Computed values

* monoclinic wolframite NbScO$_4$, Zn incorporated on the Sc sublattice, 1 in 8: r2SCAN+D3(BJ)-ATM M$_{tot}$ per cell 1 μB, maximum site-projected spin moment 0.094 μB
* CuGa2AsSe2 (I-4m2), Bi substituting for Se, 1 in 10: mBEEF (remark: doubtful: it includes the strain energy of another functional's geometry) substitutional energy 1.80 eV